When CeTi2Ge2Sb in P4mm, #99 is calculated with MACE-MPA-0 (machine-learned potential), the lowest q = 0 optical phonon frequency ν_opt (minus sign if imaginary) is 56.23 cm-1.

We ran PBE+D3(BJ) on tetragonal SnO (+2.4% biaxial strain in the (001) plane) and found that its lowest q = 0 optical phonon frequency ν_opt (minus sign if imaginary) is 105.8 cm-1.

We ran PBEsol on ordered Sc0.5In0.5N in R-3m, #166 (-1.6% biaxial strain in the (0001) plane) and found that its lowest q = 0 optical phonon frequency ν_opt (minus sign if imaginary) is 138.2 cm-1, its orientationally averaged electronic relative permittivity ε_r,∞ is 8.959 and its zero-frequency electronic refractive index (directional average) is 2.993.

When Ge4WPbO8 in P2/m, #10 is calculated with PET-MAD-S 1.6 (machine-learned potential), the lowest q = 0 optical phonon frequency ν_opt (minus sign if imaginary) is -78.30 cm-1.

We ran PBE on ordered Cd0.5Zn0.5O in P3m1, #156 (+0.5% biaxial strain in the (0001) plane) and found that its lowest q = 0 optical phonon frequency ν_opt (minus sign if imaginary) is 70.06 cm-1.

We ran MACE-MPA-0 (machine-learned potential) on In3AsSb2 in Imm2, #44 (+1.5% uniaxial strain along [100], other dimensions held) and found that its lowest q = 0 optical phonon frequency ν_opt (minus sign if imaginary) is 47.12 cm-1.

We ran r2SCAN on a 2D sheet of ordered W0.5Mo0.5Se2 (+1% biaxial strain in its plane) and found that its lowest q = 0 optical phonon frequency ν_opt (minus sign if imaginary) is 101.5 cm-1.

We ran r2SCAN on ordered Mg0.25Zn0.5Hg0.25Se in Pmm2, #25 and found that its lowest q = 0 optical phonon frequency ν_opt (minus sign if imaginary) is 28.20 cm-1.